DFT results

We ran DFT-PBEsol on VAu3 [Pm-3m] and found that its lowest optical phonon frequency at Γ (imaginary shown as negative) is 81.49 cm⁻¹.

When Mo₂HfVN₄ [R3m] is calculated with SevenNet-l3i5 (machine-learned potential), the lowest optical phonon frequency at Γ (imaginary shown as negative) is -128.3 cm⁻¹.

We ran DFT-PBEsol on Ba2BiAsO6 [Fm-3m] and found that its static k value is 42.6.

When Mn3PtPdNi7 [Pmmm] is calculated with LDA+SOC, the D(E) averaged from about 0.4 eV below to about 0.4 eV above E_F is 1.214 states/eV per atom, the highest spin magnetic moment among all atomic sites is 3.075 Bohr magnetons and the magnitude of the largest atomic orbital magnetic moment is 0.031 Bohr magnetons.